Sc3Ru2Pt (space group Cmmm); rev-vdW-DF2; density of states within about 0.2 eV of the Fermi level: 0.441 states/eV per atom
B4Hf3 (space group Immm); r2SCAN-L; density of states within about 0.2 eV of the Fermi level: 0.302 states/eV per atom
AlCo3Ti2 (space group Cmmm); rSCAN; density of states within about 0.2 eV of the Fermi level: 0.334 states/eV per atom; spin polarisation near the Fermi level: 91.37 %; largest spin moment on one atom: 1.127 μB
MoNb2Ti (space group Fm-3m); DFT (PBEsol); density of states within about 0.2 eV of the Fermi level: 1.449 states/eV per atom; mean Fermi velocity: 4.580 10⁵ m/s